* Os [P63/mmc], vacancy-assisted beryllium migration, substitutional on the Os site, paired with V_Os: PBEsol on r2SCAN geometries (remark: the same calculation in r2SCAN missed its lab check on differences between solutes) activation energy of diffusion with equilibrium vacancies 5.68 eV, activation energy of diffusion at a fixed vacancy concentration 2.20 eV
* Mo3Si [Pm-3n], vacancy-assisted indium migration, Mo-substitutional, in a pair with V_Mo, rich limits at Δμ_i = 0 or zero vacancy formation energy, whichever is reached first, without other compounds: RPBE on r2SCAN geometries (remark: the same calculation in r2SCAN missed its lab check; an upper bound; diffusion in real samples may be far faster) activation energy of diffusion with equilibrium vacancies (Mo-rich) 3.67 eV, activation energy of diffusion with equilibrium vacancies (Si-rich) 3.26 eV
* N3Nb4 [I4/mmm], vacancy-assisted titanium migration, Nb-substitutional, in a pair with V_Nb, rich limits at Δμ_i = 0 or zero vacancy formation energy, whichever is reached first, without other compounds: RPBE on r2SCAN geometries (remark: the same calculation in r2SCAN missed its lab check; diffusion in real samples may be far faster) activation energy of diffusion with equilibrium vacancies (Nb-rich) 4.61 eV, activation energy of diffusion with equilibrium vacancies (N-rich) 3.24 eV
* OsAl [Pm-3m], Ni migration by the vacancy mechanism, on Os's site, paired with a vacancy of Os, rich limits set by the pure elements or spontaneous vacancies, ignoring other compounds: r²SCAN (remark: this method missed its lab check; an upper bound; diffusion in real samples may be far faster) activation energy of diffusion with equilibrium vacancies (Os-rich) 4.33 eV, activation energy of diffusion with equilibrium vacancies (Al-rich) 3.45 eV
* RuTi [Pm-3m], vacancy-assisted germanium migration, Ti-substitutional, in a pair with V_Ti, rich limits at Δμ_i = 0 or zero vacancy formation energy, whichever is reached first, without other compounds: RPBE on r2SCAN geometries (remark: the same calculation in r2SCAN missed its lab check; an upper bound; diffusion in real samples may be far faster) activation energy of diffusion with equilibrium vacancies (Ru-rich) 4.39 eV, activation energy of diffusion with equilibrium vacancies (Ti-rich) 5.87 eV
* Ti [P63/mmc], Ru migration by the vacancy mechanism, on Ti's site, paired with a vacancy of Ti: PBEsol on r2SCAN geometries (remark: the same calculation in r2SCAN missed its lab check on differences between solutes; a lower path may be missing) activation energy of diffusion with equilibrium vacancies 2.65 eV, activation energy of diffusion at a fixed vacancy concentration 0.44 eV
* AlRh [Pm-3m], vacancy-assisted magnesium migration, Rh-substitutional, in a pair with V_Rh, rich limits at Δμ_i = 0 or zero vacancy formation energy, whichever is reached first, without other compounds: RPBE on r2SCAN geometries (remark: the same calculation in r2SCAN missed its lab check; an upper bound; diffusion in real samples may be far faster) activation energy of diffusion with equilibrium vacancies (Rh-rich) 4.72 eV, activation energy of diffusion with equilibrium vacancies (Al-rich) 3.13 eV
* Al3Ni2 [P-3m1], vacancy-assisted silicon migration, Al-substitutional, in a pair with V_Al, rich limits at Δμ_i = 0 or zero vacancy formation energy, whichever is reached first, without other compounds: PBEsol on r2SCAN geometries (remark: the same calculation in r2SCAN missed its lab check; diffusion in real samples may be far faster) activation energy of diffusion with equilibrium vacancies (Ni-rich) 3.00 eV, activation energy of diffusion with equilibrium vacancies (Al-rich) 4.04 eV
* CMo2 [Pbcn], vacancy-assisted gallium migration, replacing molybdenum, paired with a molybdenum vacancy, axes a < c < b, rich limits from the pure elements or spontaneous vacancy formation, competing compounds not considered: r²SCAN (remark: this method missed its lab check; diffusion in real samples may be far faster) activation energy of diffusion with equilibrium vacancies (Mo-rich) 4.95 eV, activation energy of diffusion with equilibrium vacancies (C-rich) 4.70 eV
* NiSi2 [Fm-3m], vacancy-assisted indium migration, Si-substitutional, in a pair with V_Si, rich limits at Δμ_i = 0 or zero vacancy formation energy, whichever is reached first, without other compounds: r²SCAN (remark: this method missed its lab check; an upper bound; diffusion in real samples may be far faster) activation energy of diffusion with equilibrium vacancies (Ni-rich) 1.20 eV, activation energy of diffusion with equilibrium vacancies (Si-rich) 1.36 eV
* Ni2Si [Pnma], vacancy-assisted hafnium migration, Ni sublattice, paired with V_Ni, lattice parameters b < a < c, rich limits at the elemental references or the onset of spontaneous vacancy formation, other compounds not considered: optB86b-vdW on r2SCAN geometries (remark: the same calculation in r2SCAN missed its lab check; diffusion in real samples may be far faster) activation energy of diffusion with equilibrium vacancies (Ni-rich) 2.63 eV, activation energy of diffusion with equilibrium vacancies (Si-rich) 1.82 eV
* Si2W [I4/mmm], vacancy-assisted rhenium migration, W-substitutional, in a pair with V_W, rich limits at Δμ_i = 0 or zero vacancy formation energy, whichever is reached first, without other compounds: RPBE on r2SCAN geometries (remark: the same calculation in r2SCAN missed its lab check; may not be converged with the cell's size; a structure wasn't relaxed in its final electronic state; an upper bound; diffusion in real samples may be far faster) activation energy of diffusion with equilibrium vacancies (W-rich) 9.25 eV, activation energy of diffusion with equilibrium vacancies (Si-rich) 8.34 eV